crystal  space group  case  functional  remark  result
TaNi₂P₂ (tantalum nickel phosphide)  P3̄m1, trigonal  (101̄1) slab, 13.8 Å thick layer  hybrid DFT (HSE06)  doubtful: it includes the strain energy of another functional's geometry  surface energy per unit area 1.0 J m-2
corundum-type V2O3  R-3c  (10-11) surface, 6.0 Å film  r2SCAN+D3(BJ)  -  ionization potential 4.1 eV